First-principles data

HSE06 on r2SCAN geometries run on amorphous indium gallium zinc oxide with an atomic ratio of In:Ga:Zn = 2:1:1, In atom (bonded to 6 O at 2.09 to 2.26 Å), sample 3, generated by quenching, no defect introduced (remark: such values missed their lab check, which had only other elements; a learned potential made the glass) finished: quadrupole coupling C_Q of ¹¹⁵In = 151 MHz
PBE0-D3(BJ)/SMD//B3LYP-D4 run on neutral Si–N hydrolysis of Si(OH)3-NH2 (Si3N4 cluster model) in water, +2 explicit H2O, pure H2O, associative (remark: this method missed its lab check) finished: Gibbs energy of the reactant complex relative to the separated reactants (25 °C) = 1.6 kJ/mol, Gibbs energy of the first transition state relative to the separated reactants (Si-O forms and 2 H transfers, 25 °C) = 50.0 kJ/mol, Gibbs energy of the intermediate relative to the separated reactants (adduct, 25 °C) = -7.6 kJ/mol, Gibbs energy of the second transition state relative to the separated reactants (Si-N breaks, 25 °C) = 5.4 kJ/mol, Gibbs energy of the product complex relative to the separated reactants (25 °C) = -42.7 kJ/mol
transition-state theory on rev-vdW-DF2//r2SCAN+rVV10 run on clean W(110), reaction [C3H7O]* + HfCl4 → Cl* + [C3H7O]HfCl3 at a full inhibitor layer of isopropanol (bound by iPrOH → C3H7O* + ½ H2; 4.0 per nm²), surface cell area 1.48 nm², p = 10 Pa (remark: not checked against measurements; a higher saddle may lie on the way; an unconfirmed saddle; the separated products may be too high; with estimated vibrations) finished: log10 of the net rate per site in s⁻¹, ignoring competing reactions (150 °C) = -14.0, log10 of the net rate per site in s⁻¹, ignoring competing reactions (250 °C) = -11.5, log10 of the net rate per site in s⁻¹, ignoring competing reactions (350 °C) = -9.8
transition-state theory on RPBE//r2SCAN+rVV10 run on otherwise uncovered silicon (001) surface with 2×1 periodicity, reaction SiH2Cl* → SiH2* + Cl* (decomposition of an adsorbed fragment; the group's Cl moves to a surface Si atom that is three or more bonds from its site, and its Si atom bonds to a surface Si atom that is two bonds from its site) at the two atoms of one dimer (Ge-SiH2Cl and Ge-Cl), 2.36 nm² surface cell (remark: r2SCAN+rVV10 missed its lab check on barriers; a state with two lone dangling bonds may have a lower, spin-polarized form) finished: log10 of the rate constant of crossing the barrier in s⁻¹ (400 °C) = 5.8, log10 of the rate constant of crossing the barrier in s⁻¹ (600 °C) = 7.2, log10 of the rate constant of crossing the barrier in s⁻¹ (800 °C) = 8.1, log10 of the rate constant of crossing the barrier in s⁻¹ (1000 °C) = 8.7
LDA run on polar orthorhombic (Pca21) Hf0.5Zr0.5O2 with La on 12.5% of the cation sites and Nb on 12.5% of the cation sites, σ = 0, Hf12Zr12La4Nb4O64 SQS (one configuration), monodomain, direction 1 = longest axis, direction 3 = +P defined from the fluorite structure (remark: not checked against measurements; linear only in small strains) finished: piezoelectric constant e33 = -3.02 C/m², piezoelectric constant e31 = -2.04 C/m², piezoelectric constant e32 = -1.64 C/m², piezoelectric constant e15 = -0.24 C/m², piezoelectric constant e24 = 0.90 C/m²
ωB97M-V//ωB97X-D3(BJ) run on gas-phase dissociation SeMe(vinyl)⁻ (in loosely held pieces) → SeMe + C2H3⁻ (remark: not checked against measurements; the ion is at best metastable) finished: dissociation energy at 0 K = 1.93 eV
HSE06 run on C interstitial near the SiO2/4H-SiC(1-100) interface, 0.9 Å into the 4H-SiC from interface 1, bonded to 3 C at charge +2, bonded to 3 C + 1 Si at charge -4 (remark: one site in one model; includes a wider rearrangement of the stack; the defect moves or rebonds away from this site; not converged with the cell's size; an unsure charge correction; this method missed its lab check) finished: vertical level above valence band of 4H-SiC (charge -2 to -3) = 3.24 eV, relaxation energy after the vertical transition (charge -2 to -3) = 0.52 eV, vertical level above valence band of 4H-SiC (charge -3 to -2) = 2.18 eV, relaxation energy after the vertical transition (charge -3 to -2) = 0.54 eV, mass-weighted displacement ΔQ between the charge states (-2/-3) = 1.6 amu^½ Å
HSE06 on r2SCAN geometries run on 4H-SiC (P63mc) with Sn on 1.56% of the C sites (7.6×10²⁰ cm⁻³), periodic array of neutral dopants, site beside 4 Si (hexagonal), at the undoped r2SCAN lattice, site symmetry 3m, no spin-orbit coupling (remark: not checked against measurements; another form is close in energy, and other methods may prefer it) finished: number of free carriers per dopant in the host's bands = 0.00
r2SCAN+rVV10 on rescaled rev-vdW-DF2 geometries run on one copper atom incorporated on the iridium sublattice of IrSi at 3.5 Å below the silicon-terminated (011) face, axis convention b < a < c (remark: the same calculation in rev-vdW-DF2 missed its lab check on pure metals) finished: substitution energy (Cu taken from solid Cu, Ir returned to solid Ir) = 0.78 eV
rev-vdW-DF2//r2SCAN+rVV10 run on dicobalt hexacarbonyl tert-butylacetylene adsorbed on Si(110), with one H on each top Si atom, molecularly adsorbed at 0.60 per nm² (remark: not checked against measurements) finished: adsorption energy (negative if bound) = -0.66 eV
rev-vdW-DF2 run on CHCC* → CH* + C2* on TiSi2(021) (C49, Si-term., a < c < b) (remark: this method missed its lab check) finished: activation barrier from the adsorbed reactant = 1.49 eV
r2SCAN+rVV10 on rescaled r2SCAN geometries run on NiAl in Pm-3m, Cl trapped at a vacancy of Ni, Cl next to 8 Al and 6 Ni (remark: not checked against measurements; the small cell strains the interstitial, raising its energy) finished: binding energy of interstitial Cl to the vacancy (positive if they attract, without zero-point energy) = 3.19 eV, binding energy of interstitial Cl to the vacancy (positive if they attract, with zero-point energy from r2SCAN) = 3.23 eV
ωB97M-V//PBE0-D3(BJ) run on gas-phase reaction Cu(hfac)2(NH3) → Cu(hfac)2 + NH3, hfac: hexafluoroacetylacetonato (remark: this method missed its lab check) finished: bond dissociation enthalpy at 298 K = 62.0 kJ/mol, Gibbs energy of reaction at 298 K and 1 bar = 26 kJ/mol, Gibbs energy of reaction at 500 K and 1 bar = 1 kJ/mol, Gibbs energy of reaction at 700 K and 1 bar = -24 kJ/mol
ωB97M-V//ωB97X-D3(BJ) run on the gas-phase dissociative electron attachment e⁻ + ZnCl(dmp) → ZnCl + dmp⁻, dmp: 3-dimethylaminopropyl (remark: not checked against measurements) finished: thermochemical threshold energy at 0 K = 3.56 eV
transition-state theory on rev-vdW-DF2//r2SCAN+rVV10 run on bare TiN(100), reaction [CH3O]* + Mo(NtBu)2(NMe2)2 → NMe2* + [CH3O]Mo(NtBu)2(NMe2) (Mo(NtBu)2(NMe2)2 = bis(tert-butylimido)bis(dimethylamido)molybdenum) at a full inhibitor layer of trimethoxy(propyl)silane (bound by Si(nPr)(OMe)3 → SiC5H13O2* + CH3O*; 1.7 per nm²), 1.78 nm² cell, gas at 10 Pa (remark: not checked against measurements; a higher saddle may lie on the way; an unconfirmed saddle; its electronic state is in doubt; with estimated vibrations) finished: log10 of the net rate per site in s⁻¹, ignoring competing reactions (150 °C) = -24.1, log10 of the net rate per site in s⁻¹, ignoring competing reactions (250 °C) = -20.9, log10 of the net rate per site in s⁻¹, ignoring competing reactions (350 °C) = -18.7
RPBE run on tungsten monocarbide in P-6m2, No. 187, WC-type phase, stretched in the [2-1-10] direction under uniaxial stress conditions finished: true tensile stress (at 30% tensile strain) = 59.1 GPa
r²SCAN run on polar orthorhombic (Pca21) ZrO2 with Ga on 6.25% of the cation sites and Ta on 6.25% of the cation sites, no applied stress, one SQS realization with cell contents Zr28Ga2Ta2O64 finished: mean static permittivity (at fixed strain) = 27.3, static permittivity along the long axis a (at fixed strain) = 21.3, static permittivity along b (at fixed strain) = 30.0, static permittivity along the polar axis c (at fixed strain) = 30.7
LC-ωPBE-D3(BJ)/SMD//B3LYP-D4 with no outer waters run on aqueous conversion of [Ni(NH2OH)(H2O)5]²⁺ (octahedral, triplet, ligand bound by 1 amine N, protonated at O on N) to [Ni(NH2OH)(H2O)5]²⁺ (octahedral, triplet, ligand bound by 1 O on N, protonated at amine N), ligand, in any protonation state: hydroxylamine (remark: not checked against measurements) finished: standard Gibbs energy change at 25 °C = 8.4 kJ/mol
LAK run on MgCo6Ge6 in P6/mmm, No. 191, structure optimized with r2SCAN finished: product ρλ of resistivity and mean free path (constant mean free path, along a) = 56.1 ×10⁻¹⁶ Ω m², product ρλ of resistivity and mean free path (constant mean free path, along c) = 6.72 ×10⁻¹⁶ Ω m², product ρλ of resistivity and mean free path (constant mean free path, from the conductivity's mean over directions) = 16.3 ×10⁻¹⁶ Ω m²
binary-encounter-Bethe (BEB) theory on Hartree-Fock orbitals with an ωB97M-V threshold run on gaseous SnHMe, name: hydrido(methyl)tin (remark: not checked against measurements) finished: electron-impact ionization rate coefficient (Maxwellian electrons, kT = 2 eV) = 6.4e-16 m³/s, electron-impact ionization rate coefficient (Maxwellian electrons, kT = 3 eV) = 3.8e-15 m³/s, electron-impact ionization rate coefficient (Maxwellian electrons, kT = 5 eV) = 1.8e-14 m³/s, electron-impact ionization rate coefficient (Maxwellian electrons, kT = 10 eV) = 7.5e-14 m³/s
r2SCAN+rVV10 run on SiO2(101) (α-cristobalite, 4.9 single silanols/nm²), reaction O-InMe2* + O → O-InMe(CH2)* + OH (hydrogen abstraction by a radical; following O-H* + InMe3 → O-InMe2* + CH4; the grafted In is bonded to one O and one OH of the surface), 1.63 nm² supercell (remark: charges from the smooth valence density) finished: Bader charge of the reacting C atom at the transition state = -0.46 e, Bader charge of the reacting H atom at the transition state = 0.26 e, Bader charge of the reacting O atom at the transition state = -0.36 e
r2SCAN+rVV10 run on amorphous HfO2 (6.7 F nm⁻²), ligand transfer F* + SiCl2(CH3)2 → Cl* + SiFCl(CH3)2, which hands Cl to a top Hf atom (originally bonded to 5 F and 1 O), 1.19 nm² surface cell (remark: this method missed its lab check on barriers; a higher saddle may lie on the way; one patch of a glass that a learned potential made; the barrier may be largely the molecule's release from another site; the surface is metastable, as it has a lower form) finished: activation barrier (from the adsorbed state) = 1.09 eV, transition-state energy (relative to the separated reactants) = 0.11 eV, reverse barrier (from the adsorbed products) = 0.93 eV, overall barrier (largest rise from any state to a later one, desorption included) = 1.09 eV
HSE06 ΔSCF on r2SCAN+rVV10 geometries run on (0001)-oriented β-Si3N4 with surface concentrations of 6.0 × 10¹⁴ NH2/cm² and 6.0 × 10¹⁴ NH/cm², Ti atom (in C9H21O3Ti; bonded to 3 O, and to N of the surface) of the adsorbed product of the step N-H* + Ti(OiPr)4 → N-Ti(OiPr)3* + iPrOH, areal coverage of 0.67 per square nanometer (remark: its lab check passed, but had no case like this; its calibration, in a metal, may not carry over; the product may have lower forms; less sure, as electrons probably drifted into a level that the hole pulls down; less sure for a transition metal in a compound) finished: core-level Ti 2p3/2 binding energy (from the vacuum level of the adsorbate-free surface, calibrated to one measured line) = 461.06 eV
HSE06 ΔSCF run on amorphous SiO2 capped with amorphous Al2O3, Si atom (bonded to 4 O at 1.59 to 1.77 Å; 3.3 Å from the defect's centre; 2.0 Å into the amorphous SiO2 from the interface) at an O vacancy (charge +2; 1.2 Å into the amorphous Al2O3 from the interface) in a stack (remark: atoms' shifts narrowly missed their lab check; one small model of the interface; includes a wider rearrangement of the stack; the frozen core made Si's shifts 12% too large in test molecules) finished: core-level Si 2p binding-energy shift (relative to the same atom without the defect) = 2.54 eV